Computed values

When BiRuTe (P2<sub>1</sub>/c) is calculated with perturbation theory (r²SCAN), the ε<sub>inf</sub> specified in the AMSET settings is 25.3.
When Lu<sub>2</sub>MoO<sub>6</sub> (C2/c) is calculated with perturbation theory (r²SCAN), the ε<sub>inf</sub> specified in the AMSET settings is 4.6.
We ran perturbation theory (r²SCAN) on BaAu2S2 (I41/amd) and found that its ε<sub>inf</sub> specified in the AMSET settings is 6.0.
We ran perturbation theory (r²SCAN) on Mg<sub>2</sub>GaPN<sub>4</sub> (Pmn2<sub>1</sub>) and found that its ε<sub>inf</sub> specified in the AMSET settings is 4.4.
When Cu2ZnSiTe4 (I-4) (temperature: 600, bands: hse06, carriers: electrons, doping: 19) is calculated with perturbation theory (r²SCAN), the ε<sub>inf</sub> specified in the AMSET settings is 11.0.
When Li<sub>3</sub>As (P6<sub>3</sub>/mmc) is calculated with perturbation theory (r²SCAN), the ε<sub>inf</sub> specified in the AMSET settings is 6.5.
When calcium-ferrite-type CaCo<sub>2</sub>O<sub>4</sub> is calculated with perturbation theory (r²SCAN), the ε<sub>inf</sub> specified in the AMSET settings is 7.5.
We ran perturbation theory (r²SCAN) on tetradymite (Bi<sub>2</sub>Te<sub>2</sub>S) and found that its ε<sub>inf</sub> specified in the AMSET settings is 17.7.
We ran perturbation theory (r²SCAN) on Cu3VTe4 (P-43m) and found that its ε<sub>inf</sub> specified in the AMSET settings is 10.1.
When ilmenite-type CuVO<sub>3</sub> (R-3) is calculated with perturbation theory (r²SCAN), the ε<sub>inf</sub> specified in the AMSET settings is 17.6.
We ran perturbation theory (r²SCAN) on BaBi2O4 (C2/m) and found that its ε<sub>inf</sub> specified in the AMSET settings is 4.0.
When Mg<sub>4</sub>TiN<sub>4</sub> (P-1) is calculated with perturbation theory (r²SCAN), the ε<sub>inf</sub> specified in the AMSET settings is 5.4.